We ran PET-MAD (a learned potential) on the Σ17(410) Mo GB with C_i at site 1 and found that its segregation energy per defect is -2.04 eV, its specific grain-boundary energy is 1.05 J m-2 and its excess volume V$_{ex}$ is 0.253 Å.

We ran PET-MAD (a learned potential) on the Ru Σ7(0001) twist grain boundary with O at interstitial site 1 and S substituted at the loose site and found that its segregation energy per defect is -1.31 eV, its specific grain-boundary energy is 0.149 J m-2 and its excess volume V$_{ex}$ is 0.478 Å.

We ran PET-MAD (a learned potential) on the Mo Σ19(116) GB with interstitial O at site 2 and found that its segregation energy per defect is -2.15 eV and its excess volume V$_{ex}$ is 0.338 Å.

We ran DFT (r2SCAN) on the S-segregated Σ13(510) copper grain boundary (interstitial position 1) and found that its segregation energy per defect is -0.731 eV, its excess volume V$_{ex}$ is 0.733 Å and its specific resistance is 0.4698 fΩ m².

When the Mo Σ7(123) GB with interstitial P at site 1 and substitutional Cl at the large-volume site is calculated with PET-MAD (a learned potential), the segregation energy per defect is -1.64 eV, the specific grain-boundary energy is -1.09 J m-2 and the excess volume V$_{ex}$ is 1.73 Å.

When the W Σ17(530) GB with interstitial S at site 1 and substitutional Cl at the small-volume site is calculated with r2SCAN (relaxing), the segregation energy per defect is -3.15 eV, the specific grain-boundary energy is -0.667 J m-2 and the excess volume V$_{ex}$ is 1.40 Å.

We ran PET-MAD (a learned potential) on a (10-11) grain boundary in Ru with Cl for its roomy atom and found that its segregation energy per defect is -1.10 eV and its excess volume V$_{ex}$ is 1.31 Å.

We ran PET-MAD (a learned potential) on a (10$\bar{1}$1) ruthenium grain boundary with oxygen in interstice 2 and the compressed host atom removed and found that its segregation energy per defect is -1.35 eV, its specific grain-boundary energy is -0.141 J m-2 and its excess volume V$_{ex}$ is 1.03 Å.

We ran PET-MAD (a learned potential) on the Ru (10$\bar{1}$1) GB with C_i (site 1) + S_Ru (loose site) and found that its segregation energy per defect is -0.154 eV, its specific grain-boundary energy is 0.0247 J m-2 and its excess volume V$_{ex}$ is 1.66 Å.

When the (110) twist grain boundary (Σ = 3) of Mo with B inserted interstitially in cavity 1 is calculated with PET-MAD (a learned potential), the segregation energy per defect is -1.22 eV, the specific grain-boundary energy is -0.271 J m-2 and the excess volume V$_{ex}$ is 0.283 Å.

We ran DFT (r2SCAN) on a Σ5(210) grain boundary in Cu with a vacancy at the tight site in a 2-fold supercell and found that its segregation energy per defect is -1.04 eV, its specific grain-boundary energy is 1.08 J m-2, its excess volume V$_{ex}$ is 0.302 Å and its specific resistance is 0.175 fΩ m².

When a Σ5(310) grain boundary in Ir with a vacancy at the tight site is calculated with PET-MAD (a learned potential), the segregation energy per defect is -0.342 eV, the specific grain-boundary energy is 2.41 J m-2 and the excess volume V$_{ex}$ is 0.765 Å.